DFT results

At the DD-PBE0 level, N$_{2}$ as a molecular interstitial in an amorphous oxide with cation composition Ga:Zn = 5:1 (at a site beside a void where it rests at charge 0 as an N2 molecule, with N bonded to no metal, and N bonded to no metal, Fermi level at the conduction band minimum, against N2 gas) (remark: a learned potential made the glass; not checked against measurements; without dispersion; one site in one model) shows an energy of formation for charge state 0 of 1.31 eV.